Computed values

At the r2SCAN meta-GGA level, Mn2AlGe2 (P4/nmm) shows an enthalpy of formation of -0.12 eV/atom. According to r2SCAN+U, MgCoO3 (Fddd) has a compression modulus of 142 GPa. According to DFT (PBEsol), Ti4CoPd11 (Amm2) has a magnetic moment of 0.02 Bohr magnetons per atom. At the r2SCAN+U level, CuRuO4 (Cmmm) shows a mass per unit volume of 6.17 g/cm^3. According to r2SCAN+rVV10, Sb3Te7 (C2/m) has an enthalpy of formation of -0.04 eV/atom. According to r2SCAN+rVV10, LaNbS4 (P2_1/c) has a magnetic moment of 0.00 Bohr magnetons per atom. According to r2SCAN+rVV10, the (001) surface of Ca38Mn7Bi15N15 (P4/mmm) has a γ_surf of 1.26 J/m². According to r2SCAN+rVV10, Y2Te2S (Pbcn) has a magnetic moment of 0.00 Bohr magnetons per atom. According to r2SCAN meta-GGA, Ru2AgGe (P1) has a mass per unit volume of 10.61 g/cm^3, a signed distance to the hull of all other phases (positive above) of 73 meV/atom, an E_coh per atom of 4.90 eV/atom and a density of states at the Fermi level of 0.49 per eV per atom. According to r2SCAN+U, Tb2CuO4 (Cmce) (remark: 4f moments left out) has a magnetic moment of 0.00 Bohr magnetons per atom. According to r2SCAN+U, Y3TiO6 (P2_1/c) has a mean atomic volume of 12.9 Å^3/atom. At the r2SCAN meta-GGA level, Li2Cu4AuAsCl (P4/nmm) shows a mean atomic volume of 14.8 Å^3/atom.